Computed values

Q: What does HISS give for palladium substituting for nickel in tetragonal VNi2Al (P4/mmm) (sublattice concentration 1/16) (remark: doubtful: the cells may differ in a second way, such as a distortion that only some of them made, so their differences needn't come from the stated change)?
A: The density of states within about 0.4 eV of the Fermi level is 0.439 states/eV per atom.

Q: What does HSE06 give for a neutral missing bismuth atom in tetragonal Ti2MoBi (P4/mmm) (supercell size: 32 atoms)?
A: The density of states within about 0.4 eV of the Fermi level is 0.491 states/eV per atom.

Task: estimate the HSE06 result for tetragonal SrRuFeGe2 (I-4m2).
Answer: density of states within about 0.4 eV of the Fermi level 0.285 states/eV per atom, spin polarisation near the Fermi level 18.64 % and largest spin moment on one atom 3.060 μB

Q: What does r2SCAN give for neutral antisite zinc on the gold sublattice (4-fold site) in orthorhombic Ba2Au3Zn4Sn (C222) (supercell size: 30 atoms)?
A: The density of states within about 0.4 eV of the Fermi level is 0.461 states/eV per atom.

Q: What does r2SCAN+SOC give for neutral hydrogen at an interstitial site in monoclinic Y5S6 (C2/m) (supercell size: 33 atoms)?
A: The density of states within about 0.4 eV of the Fermi level is 0.316 states/eV per atom.

Q: What does r2SCAN give for trigonal MnNi3Zn2 (P-3m1)?
A: The density of states within about 0.4 eV of the Fermi level is 0.402 states/eV per atom, the spin polarisation near the Fermi level is -12.31 % and the largest spin moment on one atom is 3.674 μB.

Task: estimate the HSE06 result for cobalt substituting for silicon in trigonal tantalum disilicide (TaSi2) (P3212) (sublattice concentration 1/18).
Answer: density of states within about 0.4 eV of the Fermi level 0.225 states/eV per atom, spin polarisation near the Fermi level -2.46 %, net spin moment of the cell 1.907 μB and largest spin moment on one atom 1.872 μB

Q: What does WC give for Pd substituting for Ag (site 4 of 9) in Au3Ag9Sn4 (P3m1) (11.1% Pd)?
A: The density of states within about 0.4 eV of the Fermi level is 0.357 states/eV per atom.

Task: estimate the r2SCAN+SOC result for a neutral Pt interstitial in Ca3Pt2Ge3 (P21/m) (32-atom cell).
Answer: density of states within about 0.4 eV of the Fermi level 0.447 states/eV per atom

Task: estimate the WC result for orthorhombic Au4In3Sb (Pmm2).
Answer: density of states within about 0.4 eV of the Fermi level 0.357 states/eV per atom

Task: estimate the LDA result for tetragonal ordered ScVGe0.5Si0.5 (P4mm).
Answer: density of states within about 0.4 eV of the Fermi level 0.867 states/eV per atom and largest spin moment on one atom 0.000 μB

Task: estimate the GFN1-xTB (tight binding) result for monoclinic WSi7C8 (Pm).
Answer: density of states within about 0.4 eV of the Fermi level 0.129 states/eV per atom